Ni3In2Bi in P6/mmm, P6/mmm order with 33% unlike pairs / DFT-PBEsol (remark: doubtful: a label or description may not fit the structure that was computed) / density of states within about 0.4 eV of the Fermi level 0.503 states/eV per atom / energy relative to the P-6m2 order 20.82 meV/atom
HfAl8 in I4/mmm / PET-OMat-S (machine-learned potential) / volume 17.1 Å³ per atom
SnS2 in P2_1/c, -1% biaxial strain in the (100) plane / HSE06+D3 / lattice constant a 6.366 Å / lattice constant b 8.742 Å / lattice constant c 6.330 Å / density 3.505 g/cm³ / mean distance to the nearest neighbour 2.396 Å / shortest distance from Sn to its first shell of neighbours 2.389 Å; vs experiment: unstrained SnS2 (hexagonal, P-3m1): density 4.5 g/cm³
Y2NiZn in P2_1/m, +1.6% uniaxial strain along [001] / MACE-MPA-0 (machine-learned potential) / energy relative to the unstrained cell 0.472 meV/atom / uniaxial stress, positive in tension 0.439 GPa
bcc Pd / HSEsol / calculated band gap 0.00 eV; vs experiment: Pd (phase not stated): band gap 0 eV (a metal, no gap)
Sn3Pb3STe5 in Cm, -1.6% biaxial strain in the (001) plane / DFT-PBEsol / energy relative to the unstrained cell 5.121 meV/atom / mean in-plane stress, positive in tension -1.690 GPa
Sn2GePb in P-6m2 / DFT-r2SCAN / density of states within about 0.2 eV of the Fermi level 0.137 states/eV per atom
HfNbCoSi2 in I-4m2 / DFT-PBEsol / lowest optical phonon at the zone centre (negative if imaginary) -129.8 cm⁻¹
FePd3Ni4 in I4/mmm / DFT (LDA) / magnetic moment 0.78 μB per atom
Ti5MoCo4 in P4/mmm / SevenNet-0 (machine-learned potential) (remark: without LO-TO splitting) / highest zone-center phonon 233 cm⁻¹
Sn2PSe2 in R-3m, +1.6% uniaxial strain along [11-20] / HSE06+D3(BJ) / density of states within about 0.2 eV of the Fermi level 0.190 states/eV per atom
Sc2Se3 in Fddd, +1.5% uniaxial strain along [001] / BEEF-vdW / hole mass (harmonic mean over directions) 0.370 m_e / energy relative to the unstrained cell 1.344 meV/atom / uniaxial stress, positive in tension 1.191 GPa